Computed values

According to r²SCAN, an O atom (bonded to 2 In, 1 Ga and 1 Zn; 3.66 Å from the defect) at an O vacancy holding two H (charge +2; as one H on metal and a hydroxyl; the missing O was bonded to 3 In and 1 Zn; nearest metals Zn at 1.8 Å, In at 2.1 Å, In at 2.4 Å, In at 2.4 Å and Ga at 3.8 Å) in amorphous In-Ga-Zn oxide (In:Ga:Zn = 2:1:1) (remark: not checked against measurements; a learned potential made the glass; without the cell's charged background, about 0.2 eV higher per unit of positive charge; with the core hole its sign may differ) has an initial-state O 1s core-level binding energy shift relative to the O average in the defect-free film of 0.75 eV and an O 1s binding energy shift in the initial-state approximation, relative to the same atom without the defect of 0.15 eV.
According to r²SCAN, an O atom (bonded to 3 In and 1 Zn; 2.60 Å from the defect) at an O vacancy holding one H (charge +1; as H on metal; the missing O was bonded to 1 In and 2 Zn; nearest metals Zn at 1.8 Å, In at 2.2 Å, Zn at 2.3 Å, In at 2.8 Å and Ga at 3.1 Å) in amorphous InGaZnO4 (cooled at 270 K/ps) (remark: not checked against measurements; a learned potential made the glass; includes a lasting rearrangement of the glass; without the cell's charged background, about 0.2 eV higher per unit of positive charge; with the core hole its sign may differ) has an initial-state O 1s core-level binding energy shift relative to the O average in the defect-free film of 0.39 eV and an O 1s binding energy shift in the initial-state approximation, relative to the same atom without the defect of 0.26 eV.
According to r²SCAN, an O atom (bonded to 2 In and 1 Ga; 1.84 Å from the defect) at an O vacancy holding two H (charge +2; as one H on metal and a hydroxyl; the missing O was bonded to 3 In and 1 Ga; nearest metals In at 2.2 Å, In at 2.2 Å, In at 2.3 Å, Ga at 2.4 Å and In at 3.1 Å) in In-Ga-Zn oxide (amorphous, 4:1:1 metal atomic ratio) (remark: not checked against measurements; a learned potential made the glass; without the cell's charged background, about 0.2 eV higher per unit of positive charge; with the core hole its sign may differ) has an initial-state O 1s core-level binding energy shift relative to the O average in the defect-free film of 0.37 eV and an O 1s binding energy shift in the initial-state approximation, relative to the same atom without the defect of 0.32 eV.
According to r²SCAN, an O atom (bonded to 2 Ga and 1 Zn; 2.49 Å from the defect) at an O vacancy (charge 0; the missing O was bonded to 3 In and 1 Ga; nearest metals In at 1.4 Å, Ga at 2.1 Å, In at 2.3 Å, In at 2.6 Å and Zn at 3.3 Å) in In-Ga-Zn oxide (amorphous, 3:2:1 metal atomic ratio) (remark: not checked against measurements; a learned potential made the glass; it may ionize in a larger cell; with the core hole its sign may differ) has an initial-state O 1s core-level binding energy shift relative to the O average in the defect-free film of -0.01 eV and an O 1s binding energy shift in the initial-state approximation, relative to the same atom without the defect of 0.36 eV.
At the r²SCAN level, an O atom (bonded to 2 In and 1 Ga; to 2 In and 2 Ga without the defect; 3.13 Å from the defect) at interstitial H (charge -1; as H on metal; nearest metals Ga at 1.7 Å, Ga at 1.8 Å, Ga at 2.3 Å, Ga at 2.8 Å and In at 3.3 Å) in amorphous ternary oxide containing indium and gallium in a mole ratio of 1 to 5 (remark: not checked against measurements; a learned potential made the glass; usually not the lowest form at this charge; without the cell's charged background, about 0.2 eV higher per unit of positive charge; with the core hole its sign may differ) shows an initial-state O 1s core-level binding energy shift relative to the O average in the defect-free film of -0.35 eV and an O 1s binding energy shift in the initial-state approximation, relative to the same atom without the defect of 0.09 eV.
According to r²SCAN, an O atom (bonded to 3 In and 1 Zn; 3.93 Å from the defect) at interstitial H (charge -1; as a hydroxyl; nearest metals In at 2.6 Å, In at 2.7 Å, In at 3.0 Å, Zn at 3.0 Å and In at 3.2 Å) in In-Ga-Zn oxide (amorphous, 4:2:3 metal atomic ratio) (remark: not checked against measurements; a learned potential made the glass; metals trap two of the electrons, and in HSE06 such forms are almost never as stable as charge +1; without the cell's charged background, about 0.2 eV higher per unit of positive charge; with the core hole its sign may differ) has an initial-state O 1s core-level binding energy shift relative to the O average in the defect-free film of -0.06 eV and an O 1s binding energy shift in the initial-state approximation, relative to the same atom without the defect of -0.17 eV.
According to r²SCAN, an O atom (bonded to 1 In, 1 Ga and 2 Zn; to 1 Ga and 2 Zn without the defect; 3.42 Å from the defect) at an O vacancy (charge 0; the missing O was bonded to 1 In, 1 Ga and 2 Zn; nearest metals Zn at 1.7 Å, In at 1.7 Å, Ga at 2.0 Å, Zn at 2.4 Å and Zn at 3.5 Å) in amorphous In-Ga-Zn oxide (In:Ga:Zn = 2:1:3) (remark: not checked against measurements; a learned potential made the glass; it may ionize in a larger cell; includes a lasting rearrangement of the glass; with the core hole its sign may differ) has an initial-state O 1s core-level binding energy shift relative to the O average in the defect-free film of 0.27 eV and an O 1s binding energy shift in the initial-state approximation, relative to the same atom without the defect of -0.09 eV.
According to r²SCAN, an O atom (neighbours Ga at 1.82 Å (which has 4 O), In at 2.11 Å (6 O), In at 2.14 Å (5 O); 3.94 Å from the defect) at interstitial H (charge -1; as H on metal; nearest metals In at 1.8 Å, Ga at 2.3 Å, Ga at 2.9 Å, In at 3.0 Å and Ga at 3.2 Å) in amorphous ternary oxide containing indium and gallium in a mole ratio of 1 to 1 (remark: not checked against measurements; a learned potential made the glass; usually not the lowest form at this charge; without the cell's charged background, about 0.2 eV higher per unit of positive charge; with the core hole its sign may differ) has an initial-state O 1s core-level binding energy shift relative to the O average in the defect-free film of -0.32 eV and an O 1s binding energy shift in the initial-state approximation, relative to the same atom without the defect of -0.49 eV.
According to r²SCAN, an O atom (bonded to 2 In and 2 Zn; 3.56 Å from the defect) at an O vacancy (charge 0; the missing O was bonded to 1 In and 3 Zn; nearest metals Zn at 1.7 Å, Zn at 1.8 Å, In at 2.0 Å, Zn at 2.4 Å and In at 3.3 Å) in amorphous ternary oxide containing indium and zinc in a mole ratio of 1 to 3 (remark: not checked against measurements; a learned potential made the glass; with the core hole its sign may differ) has an initial-state O 1s core-level binding energy shift relative to the O average in the defect-free film of 0.43 eV and an O 1s binding energy shift in the initial-state approximation, relative to the same atom without the defect of 0.10 eV.
At the r²SCAN level, an O atom (bonded to 4 Zn; 2.38 Å from the defect) at interstitial H (charge +1; as a hydroxyl; nearest metals Zn at 2.3 Å, Zn at 2.4 Å, Zn at 2.4 Å, Zn at 2.5 Å and Zn at 2.9 Å) in amorphous ternary oxide containing indium and zinc in a mole ratio of 1 to 5 (remark: not checked against measurements; a learned potential made the glass; includes a lasting rearrangement of the glass; without the cell's charged background, about 0.2 eV higher per unit of positive charge; with the core hole its sign may differ) shows an initial-state O 1s core-level binding energy shift relative to the O average in the defect-free film of 0.41 eV and an O 1s binding energy shift in the initial-state approximation, relative to the same atom without the defect of 0.34 eV.
According to r²SCAN, an O atom (bonded to 2 In and 1 Ga; to 2 In and 2 Ga without the defect; 2.31 Å from the defect) at an O vacancy holding two H (charge +2; as one H on metal and a hydroxyl; the missing O was bonded to 1 In and 2 Ga; nearest metals Ga at 1.8 Å, In at 2.1 Å, Ga at 2.2 Å, In at 3.3 Å and Ga at 3.6 Å) in amorphous ternary oxide containing indium and gallium in a mole ratio of 1 to 2 (remark: not checked against measurements; a learned potential made the glass; the structure isn't a minimum in HSE06; without the cell's charged background, about 0.2 eV higher per unit of positive charge; with the core hole its sign may differ) has an initial-state O 1s core-level binding energy shift relative to the O average in the defect-free film of 0.13 eV and an O 1s binding energy shift in the initial-state approximation, relative to the same atom without the defect of 0.12 eV.
According to r²SCAN, an O atom (bonded to 3 Ga and 1 Zn; 4.00 Å from the defect) at interstitial H (charge +1; as a hydroxyl; nearest metals Ga at 2.5 Å, Zn at 2.6 Å, Ga at 2.8 Å, Ga at 3.4 Å and Zn at 3.5 Å) in amorphous ternary oxide containing gallium and zinc in a mole ratio of 5 to 1 (remark: not checked against measurements; a learned potential made the glass; includes a lasting rearrangement of the glass; without the cell's charged background, about 0.2 eV higher per unit of positive charge; with the core hole its sign may differ) has an initial-state O 1s core-level binding energy shift relative to the O average in the defect-free film of 1.11 eV and an O 1s binding energy shift in the initial-state approximation, relative to the same atom without the defect of 0.17 eV.
According to r²SCAN, an O atom (bonded to 1 In and 3 Zn; 3.19 Å from the defect) at an O vacancy holding one H (charge +1; as H on metal; the missing O was bonded to 1 In and 3 Zn; nearest metals Zn at 1.9 Å, Zn at 2.0 Å, Zn at 2.1 Å, Zn at 2.7 Å and In at 3.0 Å) in amorphous ternary oxide containing indium and zinc in a mole ratio of 1 to 1 (remark: not checked against measurements; a learned potential made the glass; includes a lasting rearrangement of the glass; without the cell's charged background, about 0.2 eV higher per unit of positive charge; with the core hole its sign may differ) has an initial-state O 1s core-level binding energy shift relative to the O average in the defect-free film of 0.37 eV and an O 1s binding energy shift in the initial-state approximation, relative to the same atom without the defect of 0.03 eV.
At the r²SCAN level, an O atom (bonded to 1 In and 2 Ga; 3.23 Å from the defect) at interstitial H (charge +1; as a hydroxyl; nearest metals Ga at 2.4 Å, Ga at 2.5 Å, Ga at 2.5 Å, Ga at 2.7 Å and In at 3.2 Å) in amorphous In-Ga-Zn oxide (In:Ga:Zn = 1:3:2) (remark: not checked against measurements; a learned potential made the glass; without the cell's charged background, about 0.2 eV higher per unit of positive charge; with the core hole its sign may differ) shows an initial-state O 1s core-level binding energy shift relative to the O average in the defect-free film of 0.27 eV and an O 1s binding energy shift in the initial-state approximation, relative to the same atom without the defect of 0.22 eV.